Relaxed structures from a DFT study of C2H5 adsorbed on Rh(111) precovered with 1.9 (Cp) per nm²

They can include metastable forms and reference structures, such as a clean host or a free molecule. Learned potentials proposed many of the starting structures, and made any amorphous part.

A slab (C17H20Rh100), relaxed in rev-vdW-DF2 with the first 50 atoms held:
137
Lattice="13.4753 0 0 -6.7377 11.67 0 0 0 25" pbc="T T F"
Rh 0 1.556 6
Rh 2.695 1.556 6
Rh 5.39 1.556 6
Rh 8.085 1.556 6
Rh 10.78 1.556 6
Rh -1.347 3.89 6
Rh 1.348 3.89 6
Rh 4.043 3.89 6
Rh 6.738 3.89 6
Rh 9.433 3.89 6
Rh -2.695 6.224 6
Rh 0 6.224 6
Rh 2.695 6.224 6
Rh 5.39 6.224 6
Rh 8.085 6.224 6
Rh -4.043 8.558 6
Rh -1.347 8.558 6
Rh 1.348 8.558 6
Rh 4.043 8.558 6
Rh 6.738 8.558 6
Rh -5.39 10.892 6
Rh -2.695 10.892 6
Rh 0 10.892 6
Rh 2.695 10.892 6
Rh 5.39 10.892 6
Rh 1.348 0.778 8.2
Rh 4.043 0.778 8.2
Rh 6.738 0.778 8.2
Rh 9.433 0.778 8.2
Rh 12.128 0.778 8.2
Rh 0 3.112 8.2
Rh 2.695 3.112 8.2
Rh 5.39 3.112 8.2
Rh 8.085 3.112 8.2
Rh 10.78 3.112 8.2
Rh -1.347 5.446 8.2
Rh 1.348 5.446 8.2
Rh 4.043 5.446 8.2
Rh 6.738 5.446 8.2
Rh 9.433 5.446 8.2
Rh -2.695 7.78 8.2
Rh 0 7.78 8.2
Rh 2.695 7.78 8.2
Rh 5.39 7.78 8.2
Rh 8.085 7.78 8.2
Rh -4.043 10.114 8.2
Rh -1.347 10.114 8.2
Rh 1.348 10.114 8.2
Rh 4.043 10.114 8.2
Rh 6.738 10.114 8.2
Rh 4.042 2.332 10.346
Rh 12.127 2.333 10.344
Rh 1.346 7.002 10.345
Rh 8.084 0.001 10.371
Rh 1.346 2.335 10.367
Rh 6.733 2.348 10.372
Rh 9.429 2.342 10.373
Rh 0.006 4.664 10.364
Rh 2.689 4.664 10.369
Rh 5.4 4.67 10.379
Rh 8.086 4.668 10.374
Rh 10.771 4.665 10.378
Rh -1.356 7.01 10.386
Rh 4.048 7.008 10.384
Rh 6.741 7.003 10.382
Rh 9.423 7 10.364
Rh -2.692 9.335 10.38
Rh -0.009 9.339 10.375
Rh 2.706 9.325 10.37
Rh 5.389 9.335 10.374
Rh 8.078 9.329 10.366
Rh -4.037 11.657 10.383
Rh -1.35 11.663 10.374
Rh 4.051 11.663 10.369
Rh 6.73 11.664 10.379
Rh 8.081 1.53 12.503
Rh -0.006 1.577 12.519
Rh 2.687 1.572 12.516
Rh 5.369 1.578 12.513
Rh 10.798 1.566 12.509
Rh -1.337 3.875 12.515
Rh 4.022 3.876 12.519
Rh -2.676 6.219 12.506
Rh 0.002 6.209 12.515
Rh 2.674 6.213 12.521
Rh 5.36 6.204 12.503
Rh -4.067 8.546 12.516
Rh 1.355 8.534 12.505
Rh -5.384 10.916 12.505
Rh 2.67 10.904 12.499
Rh 8.093 6.229 12.604
Rh 6.744 8.565 12.598
Rh 0.006 10.898 12.595
Rh 1.343 3.896 12.704
Rh 6.717 3.881 12.706
Rh 9.451 3.878 12.696
Rh -1.346 8.53 12.706
Rh 4.026 8.543 12.705
Rh -2.717 10.909 12.708
Rh 5.389 10.918 12.7
C 8.107 5.644 14.641
C 6.249 8.866 14.637
C -0.494 10.608 14.636
C 7.354 3.39 14.729
C 8.832 3.381 14.726
C 9.282 4.746 14.699
C 6.92 4.761 14.702
C 4.892 8.277 14.699
C -2.076 8.838 14.732
C -0.671 9.142 14.7
C 3.919 9.336 14.729
C -2.817 10.118 14.733
C 6.055 10.332 14.697
C 4.647 10.621 14.727
C -1.854 11.184 14.703
C 1.347 3.876 14.795
H 4.69 0.521 15.077
H 9.412 2.548 15.124
H 6.768 2.566 15.139
H 0.489 3.24 15.072
H 2.276 3.349 15.072
H 5.957 5.099 15.087
H 10.253 5.074 15.073
H 4.706 7.272 15.084
H -2.498 7.921 15.147
H 0.107 8.472 15.072
H 2.912 9.237 15.139
H -3.822 10.209 15.147
H 6.825 11.009 15.074
H 4.214 11.539 15.127
H 0.34 5.776 15.177
H 2.118 5.884 15.186
H 8.122 6.578 15.213
H 7.065 8.413 15.21
H 0.33 11.083 15.181
C 1.263 5.238 15.461
H 1.263 5.137 16.565

A slab (C17H20Rh100), relaxed in rev-vdW-DF2 with the first 50 atoms held:
137
Lattice="13.4753 0 0 -6.7377 11.67 0 0 0 25" pbc="T T F"
Rh 0 1.556 6
Rh 2.695 1.556 6
Rh 5.39 1.556 6
Rh 8.085 1.556 6
Rh 10.78 1.556 6
Rh -1.347 3.89 6
Rh 1.348 3.89 6
Rh 4.043 3.89 6
Rh 6.738 3.89 6
Rh 9.433 3.89 6
Rh -2.695 6.224 6
Rh 0 6.224 6
Rh 2.695 6.224 6
Rh 5.39 6.224 6
Rh 8.085 6.224 6
Rh -4.043 8.558 6
Rh -1.347 8.558 6
Rh 1.348 8.558 6
Rh 4.043 8.558 6
Rh 6.738 8.558 6
Rh -5.39 10.892 6
Rh -2.695 10.892 6
Rh 0 10.892 6
Rh 2.695 10.892 6
Rh 5.39 10.892 6
Rh 1.348 0.778 8.2
Rh 4.043 0.778 8.2
Rh 6.738 0.778 8.2
Rh 9.433 0.778 8.2
Rh 12.128 0.778 8.2
Rh 0 3.112 8.2
Rh 2.695 3.112 8.2
Rh 5.39 3.112 8.2
Rh 8.085 3.112 8.2
Rh 10.78 3.112 8.2
Rh -1.347 5.446 8.2
Rh 1.348 5.446 8.2
Rh 4.043 5.446 8.2
Rh 6.738 5.446 8.2
Rh 9.433 5.446 8.2
Rh -2.695 7.78 8.2
Rh 0 7.78 8.2
Rh 2.695 7.78 8.2
Rh 5.39 7.78 8.2
Rh 8.085 7.78 8.2
Rh -4.043 10.114 8.2
Rh -1.347 10.114 8.2
Rh 1.348 10.114 8.2
Rh 4.043 10.114 8.2
Rh 6.738 10.114 8.2
Rh 0.001 0.013 10.374
Rh 5.388 0.002 10.372
Rh 8.076 0 10.361
Rh 10.779 0.012 10.377
Rh -1.346 2.332 10.371
Rh 1.346 2.323 10.381
Rh 4.055 2.333 10.377
Rh 6.725 2.337 10.381
Rh 9.436 2.321 10.376
Rh -0.005 4.659 10.357
Rh 2.694 4.671 10.37
Rh 5.39 4.679 10.362
Rh 8.089 4.676 10.38
Rh 10.783 4.66 10.358
Rh -1.347 7.007 10.354
Rh 1.358 6.994 10.369
Rh 4.043 6.993 10.385
Rh 6.734 7.001 10.375
Rh 9.419 6.996 10.374
Rh -2.707 9.347 10.38
Rh 0 9.343 10.367
Rh 2.702 9.335 10.355
Rh 5.403 9.333 10.383
Rh 8.074 9.333 10.369
Rh -4.033 11.662 10.369
Rh 2.685 1.565 12.506
Rh 8.097 1.56 12.51
Rh 1.367 3.901 12.499
Rh 4.045 3.906 12.52
Rh 6.732 3.878 12.512
Rh 9.422 3.899 12.506
Rh -2.684 6.218 12.513
Rh -0.016 6.232 12.511
Rh -1.355 8.525 12.509
Rh -4.032 8.565 12.506
Rh 1.348 8.559 12.519
Rh 4.011 8.573 12.509
Rh -5.391 10.896 12.507
Rh 2.679 10.884 12.517
Rh 5.383 10.875 12.509
Rh -1.346 3.91 12.597
Rh 5.374 6.22 12.612
Rh 0.01 10.88 12.599
Rh 0.014 1.557 12.7
Rh 5.393 1.573 12.708
Rh 10.764 1.551 12.705
Rh 2.663 6.222 12.688
Rh 8.094 6.21 12.691
Rh 6.733 8.577 12.7
Rh -2.703 10.877 12.702
C -1.335 3.349 14.637
C 5.899 6.536 14.647
C -0.476 11.159 14.639
C 6.082 0.956 14.703
C -0.607 1.089 14.733
C 11.39 1.095 14.736
C 4.678 1.259 14.739
C -0.158 2.454 14.699
C 10.957 2.466 14.7
C 7.249 5.934 14.699
C 8.234 6.98 14.719
C 6.108 8 14.705
C 7.52 8.273 14.72
C -1.836 10.582 14.7
C -2.799 11.649 14.736
C 2.326 6.118 14.757
H 1.366 5.588 14.897
H -0.03 0.257 15.141
H 10.804 0.27 15.144
H 6.863 1.622 15.075
H 4.252 2.178 15.145
H 0.812 2.792 15.071
H 9.991 2.813 15.071
H 7.421 4.923 15.071
H 3.124 5.457 15.135
H 9.246 6.872 15.113
H 1.482 8.099 15.103
H 5.353 8.684 15.096
H 7.969 9.185 15.119
H -2.023 9.571 15.069
H -3.808 11.561 15.144
H -1.33 4.299 15.184
H 5.085 6.08 15.218
H 0.344 10.684 15.19
H 3.236 8.016 15.361
C 2.298 7.454 15.482
H 2.126 7.311 16.567

A slab (C17H20Rh100), relaxed in rev-vdW-DF2 with the first 50 atoms held:
137
Lattice="13.4753 0 0 -6.7377 11.67 0 0 0 25" pbc="T T F"
Rh 0 1.556 6
Rh 2.695 1.556 6
Rh 5.39 1.556 6
Rh 8.085 1.556 6
Rh 10.78 1.556 6
Rh -1.347 3.89 6
Rh 1.348 3.89 6
Rh 4.043 3.89 6
Rh 6.738 3.89 6
Rh 9.433 3.89 6
Rh -2.695 6.224 6
Rh 0 6.224 6
Rh 2.695 6.224 6
Rh 5.39 6.224 6
Rh 8.085 6.224 6
Rh -4.043 8.558 6
Rh -1.347 8.558 6
Rh 1.348 8.558 6
Rh 4.043 8.558 6
Rh 6.738 8.558 6
Rh -5.39 10.892 6
Rh -2.695 10.892 6
Rh 0 10.892 6
Rh 2.695 10.892 6
Rh 5.39 10.892 6
Rh 1.348 0.778 8.2
Rh 4.043 0.778 8.2
Rh 6.738 0.778 8.2
Rh 9.433 0.778 8.2
Rh 12.128 0.778 8.2
Rh 0 3.112 8.2
Rh 2.695 3.112 8.2
Rh 5.39 3.112 8.2
Rh 8.085 3.112 8.2
Rh 10.78 3.112 8.2
Rh -1.347 5.446 8.2
Rh 1.348 5.446 8.2
Rh 4.043 5.446 8.2
Rh 6.738 5.446 8.2
Rh 9.433 5.446 8.2
Rh -2.695 7.78 8.2
Rh 0 7.78 8.2
Rh 2.695 7.78 8.2
Rh 5.39 7.78 8.2
Rh 8.085 7.78 8.2
Rh -4.043 10.114 8.2
Rh -1.347 10.114 8.2
Rh 1.348 10.114 8.2
Rh 4.043 10.114 8.2
Rh 6.738 10.114 8.2
Rh 4.045 2.334 10.35
Rh 1.351 7 10.346
Rh 8.081 0.001 10.368
Rh 10.78 0.011 10.373
Rh 1.345 2.339 10.369
Rh 6.745 2.332 10.363
Rh 9.433 2.334 10.372
Rh 12.114 2.329 10.367
Rh -0.001 4.658 10.366
Rh 2.687 4.666 10.367
Rh 5.395 4.681 10.384
Rh 8.1 4.668 10.375
Rh 10.77 4.67 10.381
Rh -4.049 7.016 10.374
Rh -1.352 7.01 10.375
Rh 4.052 7.003 10.377
Rh 6.731 7.005 10.377
Rh -2.696 9.333 10.374
Rh -0.009 9.33 10.376
Rh 2.71 9.337 10.378
Rh 5.389 9.327 10.38
Rh 8.09 9.323 10.389
Rh -6.734 11.663 10.36
Rh -4.04 11.658 10.364
Rh -1.352 11.663 10.36
Rh 0.008 1.549 12.513
Rh 2.698 1.561 12.515
Rh 5.386 1.556 12.519
Rh -1.323 3.898 12.5
Rh 4.035 3.865 12.51
Rh 6.714 3.887 12.507
Rh -2.695 6.211 12.505
Rh 0.015 6.221 12.509
Rh 2.662 6.204 12.51
Rh 8.097 6.218 12.51
Rh 1.343 8.552 12.509
Rh -5.412 10.911 12.511
Rh 0.016 10.904 12.51
Rh 2.69 10.87 12.507
Rh 5.399 10.917 12.517
Rh 8.065 1.544 12.609
Rh 6.726 8.557 12.594
Rh -2.685 10.919 12.596
Rh 10.788 1.545 12.703
Rh 1.345 3.886 12.693
Rh 9.427 3.902 12.705
Rh 5.382 6.19 12.702
Rh -4.048 8.566 12.695
Rh -1.326 8.552 12.701
Rh 4.015 8.563 12.707
C 8.569 1.824 14.642
C 6.219 8.253 14.637
C -2.625 10.368 14.635
C 9.935 1.259 14.703
C 10.89 2.333 14.735
C 8.736 3.292 14.701
C 10.139 3.607 14.735
C 4.631 6.485 14.725
C 6.037 6.786 14.696
C 3.895 7.767 14.729
C -3.446 8.141 14.735
C -1.968 8.089 14.737
C 4.86 8.83 14.703
C -1.476 9.439 14.701
C -3.833 9.525 14.688
C 1.406 3.801 14.786
H 1.016 2.802 15.048
H 2.478 3.816 15.047
H -4.785 9.919 15.044
H 10.129 0.255 15.083
H 11.901 2.251 15.138
H 7.949 3.947 15.077
H 10.557 4.527 15.145
H 4.206 5.567 15.133
H 6.812 6.12 15.079
H -1.413 7.241 15.141
H 2.886 7.858 15.136
H -0.497 9.745 15.074
H 4.677 9.836 15.084
H 7.752 1.345 15.195
H 0.999 5.904 15.226
H -4.056 7.339 15.157
H 7.026 8.717 15.215
H -2.596 11.322 15.175
H -0.435 4.857 15.286
C 0.643 4.898 15.511
H 0.761 4.802 16.608

A slab (C17H20Rh100), relaxed in rev-vdW-DF2 with the first 50 atoms held:
137
Lattice="13.4753 0 0 -6.7377 11.67 0 0 0 25" pbc="T T F"
Rh 0 1.556 6
Rh 2.695 1.556 6
Rh 5.39 1.556 6
Rh 8.085 1.556 6
Rh 10.78 1.556 6
Rh -1.347 3.89 6
Rh 1.348 3.89 6
Rh 4.043 3.89 6
Rh 6.738 3.89 6
Rh 9.433 3.89 6
Rh -2.695 6.224 6
Rh 0 6.224 6
Rh 2.695 6.224 6
Rh 5.39 6.224 6
Rh 8.085 6.224 6
Rh -4.043 8.558 6
Rh -1.347 8.558 6
Rh 1.348 8.558 6
Rh 4.043 8.558 6
Rh 6.738 8.558 6
Rh -5.39 10.892 6
Rh -2.695 10.892 6
Rh 0 10.892 6
Rh 2.695 10.892 6
Rh 5.39 10.892 6
Rh 1.348 0.778 8.2
Rh 4.043 0.778 8.2
Rh 6.738 0.778 8.2
Rh 9.433 0.778 8.2
Rh 12.128 0.778 8.2
Rh 0 3.112 8.2
Rh 2.695 3.112 8.2
Rh 5.39 3.112 8.2
Rh 8.085 3.112 8.2
Rh 10.78 3.112 8.2
Rh -1.347 5.446 8.2
Rh 1.348 5.446 8.2
Rh 4.043 5.446 8.2
Rh 6.738 5.446 8.2
Rh 9.433 5.446 8.2
Rh -2.695 7.78 8.2
Rh 0 7.78 8.2
Rh 2.695 7.78 8.2
Rh 5.39 7.78 8.2
Rh 8.085 7.78 8.2
Rh -4.043 10.114 8.2
Rh -1.347 10.114 8.2
Rh 1.348 10.114 8.2
Rh 4.043 10.114 8.2
Rh 6.738 10.114 8.2
Rh -1.347 2.332 10.344
Rh 1.352 7.003 10.348
Rh 5.392 0 10.374
Rh 1.356 2.337 10.373
Rh 4.053 2.329 10.359
Rh 6.732 2.337 10.382
Rh 9.425 2.342 10.378
Rh 0.01 4.659 10.361
Rh 2.697 4.662 10.373
Rh 5.402 4.671 10.366
Rh 8.085 4.666 10.377
Rh 10.768 4.662 10.374
Rh -1.356 7.003 10.364
Rh 4.051 7.01 10.385
Rh 6.748 7.003 10.393
Rh 9.416 6.998 10.373
Rh -2.702 9.346 10.376
Rh 2.711 9.33 10.367
Rh 5.391 9.335 10.376
Rh 8.075 9.33 10.362
Rh 0.003 9.353 10.373
Rh -4.038 11.658 10.377
Rh 1.342 11.667 10.384
Rh 4.052 11.662 10.369
Rh 6.729 11.665 10.378
Rh 8.114 1.54 12.501
Rh -0.003 1.575 12.518
Rh 2.675 1.572 12.504
Rh 10.803 1.568 12.511
Rh -1.33 3.882 12.509
Rh 4.038 3.885 12.514
Rh -2.666 6.239 12.507
Rh 0.005 6.223 12.516
Rh 2.674 6.221 12.525
Rh 5.36 6.205 12.502
Rh -1.346 8.523 12.509
Rh 1.345 8.534 12.509
Rh -4.054 8.562 12.517
Rh -5.38 10.904 12.508
Rh 2.685 10.895 12.502
Rh 5.376 1.562 12.605
Rh 6.727 3.884 12.61
Rh 6.745 8.571 12.602
Rh 1.345 3.894 12.691
Rh 9.457 3.875 12.697
Rh 8.091 6.232 12.699
Rh 4.027 8.546 12.706
Rh -2.716 10.879 12.698
Rh 0.012 10.883 12.698
Rh 5.396 10.922 12.699
C 5.364 0.975 14.642
C 7.268 4.141 14.643
C 6.237 8.877 14.641
C 4.192 0.077 14.701
C 6.553 0.094 14.7
C 8.636 3.579 14.699
C 9.587 4.659 14.726
C 7.432 5.606 14.699
C 8.832 5.928 14.727
C 4.873 8.3 14.703
C 3.911 9.369 14.729
C 6.056 10.344 14.7
C -2.094 10.383 14.725
C -0.616 10.392 14.725
C 4.651 10.646 14.727
C 1.441 3.851 14.783
H 1.799 2.837 15.035
H 2.233 4.572 15.049
H 3.223 0.41 15.078
H 7.516 0.436 15.082
H 8.846 2.578 15.079
H 10.6 4.583 15.122
H 6.647 6.252 15.088
H 9.251 6.851 15.132
H 4.668 7.3 15.09
H 2.902 9.277 15.133
H -2.67 9.545 15.123
H -0.032 9.563 15.128
H 6.833 11.013 15.073
H 4.225 11.571 15.121
H 5.345 1.91 15.211
H -0.664 3.469 15.206
H 6.461 3.675 15.217
H 7.054 8.423 15.214
H -0.207 5.193 15.278
C 0.139 4.169 15.499
H 0.266 4.086 16.597
